Computed values

Within r2SCAN meta-GGA, the B20 CoSi(001) / 7 atomic planes of Ti-terminated rock-salt TiN(111) / B20 CoSi(001) junction (bottom-up layer order, 5:12:5 surface meshes in the common cell, largest strain 2.4%, in-plane misorientation of close-packed rows 7° between layers 1 and 2 and 7° between layers 2 and 3) (remark: an idealized interface) is found to have an interface distance d_int between TiN and the bottom CoSi of 2.41 Å, a closest Si-N approach between the lower CoSi and the TiN of 3.28 Å, a closest Si-Ti approach between the lower CoSi and the TiN of 2.39 Å, a closest Co-N approach between the lower CoSi and the TiN of 3.17 Å and a closest Co-Ti approach between the lower CoSi and the TiN of 2.31 Å.